Computed values

Compound & System & Method & Remark & Integrated IR absorption intensity per cell, polarised along the surface normal [km/mol] \\
\hline
hexagonal La$_2$O$_3$(0001) hydroxylated to 10.0 OH groups per nm² & band of the bend of OH bonded to Hf and two La (the 3rd highest in wavenumber of 3 such; one mode per cell) at the reacting site before the step O-H* + O-HfCl3* → (O)2HfCl2* + HCl (earlier: HfCl4 binds at O-H and loses Cl as HCl), 1.2 nm² cell & rev-vdW-DF2 & not checked against measurements; one of several forms of this termination & 23 \\